Computed values

NaPbMnH6 in F-43m, No. 216; PBEsol+SOC; magnetization M 0.22 μB per atom
Mn5Ni6Si in Immm, No. 71; BEEF-vdW; magnetization M 1.77 μB per atom
Co2PdPtMn8 in C2/m, No. 12, at the lattice parameters of Co2PdPtNi8; optPBE-vdW (remark: doubtful: the run may have ended in a false, metastable or unconverged electronic or spin state); magnetization M 0.24 μB per atom
V3HfCN3 in P4/mmm, No. 123; DFT (PBEsol); magnetization M 0.01 μB per atom
Fe7Re6 in R-3m, No. 166; DFT (r2SCAN); magnetization M 1.03 μB per atom
CrRh3 in Pm-3m, No. 221, biaxially strained by +2% in the (001) plane, cell otherwise fixed; DFT (r2SCAN); magnetization M 0.45 μB per atom
Fe5PtCoNi3 in P4mm, -0.8% biaxial strain in the (001) plane; MGGAC; magnetization M 1.86 μB per atom
Cd4MnPd5 in P4/mmm, spins ferromagnetic; hybrid DFT (HSE06); magnetization M 0.49 μB per atom